Simulation summary

Calculations on the etch step (*Ge)2(*GeCl)SiCl + Cl2(g) → (*Ge)(*GeCl)SiCl2 + *GeCl (Cl2 breaking the Si-Ge back bond; Ge in place of three of the site's Si neighbours) on Si(100)-(2×1), with one Cl on each dimer atom (1.18 nm² cell) with RPBE//r²SCAN+rVV10 (remark: not checked against measurements) yield an adsorption energy E_ads before reaction (negative = exothermic) of 0.10 eV and an energy of the product state with respect to the non-interacting reactants of 0.07 eV.